compound; space group; case; theory; remark; result
hexagonal lanthanum oxide; P-3m1; Zr–H complex (Zr_{La}–H_{i}), charge 0, C1 but nearly Cs symmetry, local vibrational mode: the 3rd highest of 5; PBEsol at r2SCAN's lattice; the structure may be metastable in r2SCAN; ω_harm (70-site cell, 1 k-point) 781 cm^-1
IrO2; P42/mnm; Os migration by the interstitial mechanism; RPBE on r2SCAN geometries; "not checked against measurements; a structure wasn't relaxed in its final electronic state"; "diffusion barrier along [001] 0.47 eV; activation energy for migration in three dimensions 1.52 eV; formation energy of the highest transition state for Os migration, referenced to bulk Os 6.07 eV; energy of the true interstitial relative to the lowest-energy configuration, in which it occupies a host site 0.37 eV; activation energy for migration as a true interstitial, with no stop on a host atom's site 0.10 eV"
diffusion of the pair of substitutional P and a vacancy on Al sites along the coincidence interface of Al3Sc(111) with Ta-terminated WC-type TaN(0001); -; matched at 1:4 surface cells, rotated by 0°, TaN strained by -1.6% and -1.6%; r²SCAN; "this method missed its lab check; an idealized interface"; segregation energy relative to the same defect in bulk Al3Sc (negative = favourable) -0.17 eV
Pca2_1 HfO2 (111) slab in vacuum (6 cation layers); -; polar axis along c, 1×2 supercell, positive face with 2 added OH⁻ and negative face with 2 added H⁺, 1 substitutional Si on Hf per 90 Å² cell, dopants in the middle layers; one-shot HSE06 on r2SCAN+rVV10 orbitals and geometries; not checked against measurements; dissolution energy of SiO2 (α-cristobalite) with formation of monoclinic HfO2 2.438 eV per Si
CH3CH2OH* dissociation to CH3CH2O* + H* on I/Mo(110) with 5.3 I atoms/nm²; -; surface cell area 1.12 nm²; rev-vdW-DF2; "this method missed its lab check on clean surfaces' barriers; the layer rearranges into a higher form than its reference, and a lower one may exist"; "E_TS − E_IS, with the adsorbed reactant as initial state 0.48 eV; reverse reaction barrier with respect to separately adsorbed products 1.50 eV; difference in gas-referenced transition-state energy between the covered and clean surfaces (covered − clean) 0.37 eV"
MnCl2(10-14) facet; -; top Mn atom (originally bonded to 5 Cl) carrying 1 OCH3 (the surface has 1 Cl fewer), 1.58 nm² surface cell; r2SCAN+rVV10; -; "Bader charge q of the manganese atom 1.43 e; summed ligand Bader charge -0.73 e; outward relaxation of the Mn atom -0.07 Å; shortest manganese–surface bond length 2.41 Å; residual coordination number of the Mn atom to the surface 4"
O_i in a-Ga-Zn-O (Ga:Zn = 1:2); -; at a site where it rests at charge 0 as a peroxide ion, with O bonded to Zn at 1.97 Å, Ga at 2.21 Å, Zn at 2.24 Å, and O bonded to Zn at 1.93 Å, Zn at 2.00 Å; r²SCAN; "a learned potential made the glass; not checked against measurements, and a related check on crystals missed; a single hole may be bound too weakly; one site in one model; includes a lasting rearrangement of the glass; a lower form of another sort isn't counted; the holes would rather be in the valence band"; "double acceptor level (-/2-) below E_c 1.77 eV; double acceptor level (-/2-) above E_v -0.21 eV"
aqueous HF–H3O⁺ etching of the Si-O bond of SiF2-O in the ring cluster SiF2O(SiH2O) (model of strained SiO2); -; microsolvated by 3 additional H2O, c(preassociated etchant) = 1 mol/L, associative path; ωB97M-V/SMD//B3LYP-D4; this method missed its lab check; "reactant-complex free energy at 25 °C, referenced to the free reactants 33.2 kJ mol⁻¹; relative Gibbs energy of the intermediate adduct (25 °C, separated reactants taken as zero) -36.7 kJ mol⁻¹; G_rel of the product complex (25 °C, reference: infinitely separated reactants) -101.3 kJ mol⁻¹"
cubic dysprosium oxide (Dy2O3); Ia-3; substitutional Cu on the Dy site, lattice site of multiplicity 8 and Wyckoff letter a, bonded to 6 O, bond lengths averaging 2.28 Å; DD-RSH-CAM; this method missed its lab check on levels; "zero-phonon line (ZPL) for electron capture at q = 0 4.62 eV; lattice reorganization energy λ (e⁻ capture, initial q = 0) 1.41 eV; mean phonon energy of the q → q − 1 electron-capture transition with q = 0 62 meV; lower bound on the electron–phonon coupling strength (Huang–Rhys S) for electron capture at defect charge 0 22.9; classical barrier for nonradiative electron capture in the 0 charge state 1.82 eV; peak emission energy E_em for electron capture at charge 0 (if radiative) 3.21 eV"
activated complex through which Ni(CH2CHCH2)2 and SiCl(CH3)3 exchange ligands in the gas phase to form Ni(CH2CHCH2)Cl and Si(CH2CHCH2)(CH3)3; -; singlet reaction channel; ωB97X-D3(BJ); -; "absolute value of the imaginary frequency 95 cm^-1; Ni–Si distance for the extra bond between the two reactants 2.50 Å; order of the additional nickel-silicon bond between the two reacting species from Mayer analysis 0.32; Hirshfeld group charge Q of the atoms originating from the first reactant -0.07 e"
MgO with a hydroxylated (111) face carrying bridging OH at an areal density of 13.1 nm⁻²; -; "surface O atom (bonded to H and 3 Mg, and to C of the adsorbate; donating an H bond to O; 0.3 Å above the adsorbate-free surface's top heavy atom) beside intact adsorbed CF2, 1.09 nm⁻² coverage"; r2SCAN ΔSCF on r2SCAN+rVV10 geometries; "its lab check passed, but had no case like this; at best metastable, as a reacted form is lower"; "O 1s binding energy (referenced to the vacuum level of the adsorbate-free surface, calibrated to one measured line) 536.03 eV; O 1s binding energy shift relative to the substrate peak 3.80 eV; O 1s CLS in the initial-state approximation, relative to the substrate peak 3.31 eV; final-state relaxation term in BE(O 1s) − BE(substrate O 1s) 0.49 eV"
out-diffusion of H at the ferromagnetically ordered Ni(111) surface; -; 14.7×10¹⁴ H atoms/cm² adlayer (7 per cell), weakest-bound atom, others on the surface, most stable site 2.15–4.3 Å deep → most stable site ≤ 2.15 Å deep, no tunneling correction; r2SCAN+rVV10 + harmonic transition-state theory on rescaled rev-vdW-DF2 geometries and vibrations; not checked against measurements; "base-10 logarithm of the rate constant in s⁻¹ at 200 °C 7.4; base-10 logarithm of the rate constant in s⁻¹ at 300 °C 8.4; base-10 logarithm of the rate constant in s⁻¹ at 400 °C 9.0"